Calculated properties

Calculations on the gas-phase dissociative electron attachment e⁻ + SiMe2F2 → SiMeF2 + CH3⁻ with r2SCAN-D4//ωB97X-D3(BJ) (remark: not checked against measurements) yield a 0 K thermochemical limit for the reaction of 4.00 eV. With RPBE//rev-vdW-DF2, we obtain for CH3CH2C(O)CHCCHCHCH* → CH3CHC(O)CHCCHCHCH* + H* on Ru(0001) (remark: not checked against measurements) an energy change of the surface reaction, each species adsorbed on its own of -0.31 eV. With PBEsol (partly with r2SCAN force constants) + T-matrix, we obtain for Li on C's site in 3C-SiC (F-43m) (charge +3, Li relaxed off the site, like an interstitial beside a vacancy) (remark: not checked against measurements; the defect's scattering is probably a little low; a weak resonance can come from the cell's size; from a small supercell, whose images affect the defect strongly) a frequency of resonant phonon scattering of 5.2 THz. With LC-ωPBE-D3(BJ)/SMD//B3LYP-D4, we obtain for the aqueous reaction SiF3(SnH3) + H2O2 → SiF3(OSnH3) + H2O (undissociated molecules at 1 mol/L in pure water, no explicit solvent) (remark: checked against only a few measurements) a Gibbs free energy of reaction at 25 °C of -468.6 kJ/mol. Calculations on a pair made of substitutional palladium and hydrogen at an interstitial site (Pd_Si–H_i) in Si (defect charge of -1) with r2SCAN (remark: such values missed their lab check; the ground state's spin is unsure; one k-point can split like atoms by about 0.3 eV; the frozen core may make Si's shifts 10 to 20% too large) yield an initial-state Si 2p BE shift vs. pristine bulk (one atom at 3.5 Å from the defect center, lower-valued of 2 distinct environments there) of -0.34 eV, an initial-state Si 2p core-level binding energy shift relative to the pristine crystal for an atom 3.5 Å from the defect center (higher value of 2 inequivalent site types at that distance) of -0.19 eV, a Si 2p XPS binding energy shift from the pristine host (initial-state approximation, one atom 3.6 Å away from the defect center) of -0.23 eV, a Si 2p XPS binding energy shift from the pristine host (initial-state approximation, one atom 3.8 Å away from the defect center) of -0.23 eV, an initial-state Si 2p BE shift vs. pristine bulk (one atom at 4.0 Å from the defect center, lower-valued of 2 distinct environments there) of -0.46 eV and an initial-state Si 2p core-level binding energy shift relative to the pristine crystal for an atom 4.0 Å from the defect center (higher value of 2 inequivalent site types at that distance) of -0.25 eV. Calculations on SiO2 (P3121) (α-quartz structure, in biaxial tension in (0001), equal strains in the plane, free along its normal) with r2SCAN (remark: past the peak, where the crystal may have given way; past the first instability in r2SCAN) yield a mean in-plane true stress σ∥ (biaxial ε = 40%) of 52.0 GPa. Calculations on SiH2Cl2 adsorbed on bare Ni(111) (coverage 1.20 per nm², reacted: split into SiHCl (on Ni), H (on Ni) and Cl (on Ni), 1 Si-H and 1 Si-Cl bonds opened) with r2SCAN+rVV10 yield a nonlocal vdW term of the adsorption energy of -0.48 eV. Calculations on a Mo atom (in MoO2; bonded to 2 O, and to 3 Cu of the surface) of the adsorbed product of the step MoO2Cl* → MoO2* + Cl* (earlier: MoO2Cl2 dissociates at its bond to Cl) on clean Cu(111) (areal coverage of 1.14 per square nanometer) with r2SCAN ΔSCF on r2SCAN+rVV10 geometries (remark: its lab check passed, but had no case like this; its calibration, in a metal, may not carry over; the product may have lower forms; about the mean of a spin-split line; less sure for a transition metal in a compound) yield an EB(Mo 3d5/2) (EF = 0, calibrated to one experimental line) of 228.66 eV. With RPBE//rev-vdW-DF2, we obtain for the reaction CCHCHCCHC* → CHCCHCHC* + C* on Rh(111) precovered with 4.0 CO per nm² (in-plane cell area 1.01 nm²) (remark: not checked against measurements) an energy change of the surface reaction, each species adsorbed on its own of 0.08 eV. With HSE06, we obtain for an O vacancy (charge +1; the missing O was bonded to 1 In and 2 Ga; nearest metals Ga at 1.7 Å, Ga at 2.0 Å, In at 2.3 Å, In at 3.5 Å and In at 3.5 Å) in indium gallium oxide (amorphous, 1 In per 1 Ga) (remark: not checked against measurements; a learned potential made the glass) an energy of charge state q minus the mean energy of states q−1 and q+1 (q is never stable when positive) of 1.04 eV. Calculations on a free-standing (-111) film of 5 cation layers cut from monoclinic (P21/c) Hf0.5Zr0.5O2 (Hf and Zr in alternate planes, at +1.5% biaxial strain, bare) with one-shot HSE06 on r2SCAN+rVV10 orbitals and geometries (remark: not checked against measurements; the k-mesh can miss a band edge) yield a mean ionization potential (IP) of the top and bottom surfaces of 7.51 eV, an average electron affinity (EA) of the top and bottom surfaces of 2.30 eV and a computed VBM–CBM gap (counting any surface states) of 5.21 eV. With r2SCAN, we obtain for an O atom (bonded to 1 In and 2 Zn; 3.96 Å from the defect) at an O vacancy (charge +2; the missing O was bonded to 2 In, 1 Ga and 1 Zn; nearest metals Zn at 2.2 Å, Ga at 2.4 Å, In at 2.4 Å, In at 2.6 Å and Zn at 3.5 Å) in amorphous 2:1:1 indium-gallium-zinc oxide (remark: such values missed their lab check; a learned potential made the glass; the sign means little, as η is near 1) a ¹⁷O quadrupole coupling constant (C_Q) of 4.60 MHz and a quadrupolar asymmetry parameter ηQ of 0.95. With HSE06 on r2SCAN geometries, we obtain for an O atom (bonded to 2 Ga and 1 Zn; 3.21 Å from the defect) at interstitial H (charge +1; as a hydroxyl; nearest metals Zn at 2.5 Å, In at 2.6 Å, Ga at 2.6 Å, In at 2.7 Å and In at 3.0 Å) in amorphous 4:1:1 indium-gallium-zinc oxide (remark: such values missed their lab check; a learned potential made the glass) a ¹⁷O quadrupole coupling constant (C_Q) of 4.33 MHz. With HSE06-D3//r2SCAN+rVV10, we obtain for the NH2/InP(110) adsorption system with a bare substrate (coverage 0.68 × 10¹⁴ cm⁻², molecular state) (remark: the same calculation in r2SCAN+rVV10 missed its lab check) an adsorption energy E_ads (negative = exothermic) of -1.73 eV. With r2SCAN, we obtain for an O atom (bonded to 3 In and 1 Ga; 3.21 Å from the defect) at an O vacancy holding one H (charge +1; as H on metal; the missing O was bonded to 3 In; nearest metals In at 2.1 Å, In at 2.2 Å, In at 2.3 Å, In at 3.5 Å and In at 3.8 Å) in amorphous 10:1:1 indium-gallium-zinc oxide (remark: not checked against measurements; a learned potential made the glass; without the cell's charged background, about 0.2 eV higher per unit of positive charge; with the core hole its sign may differ) an initial-state ΔBE(O 1s) vs. the O mean in the defect-free film of 0.52 eV and an initial-state ΔBE(O 1s) vs. the same atom without the defect of 0.09 eV. With transition-state theory with Eckart tunneling on ωB97M-V//ωB97X-D3(BJ), we obtain for the ligand redistribution BCl3(g) + SiH2I2(g) → BCl2I(g) + SiH2ClI(g) (remark: not checked against measurements) a log10 of the reaction efficiency k/k_coll at 100 °C in the high-pressure limit of -23.0, a log10 of the reaction efficiency k/k_coll at 200 °C in the high-pressure limit of -19.2, a log10 of the reaction efficiency k/k_coll at 300 °C in the high-pressure limit of -16.8 and a log10 of the reaction efficiency k/k_coll at 400 °C in the high-pressure limit of -15.0.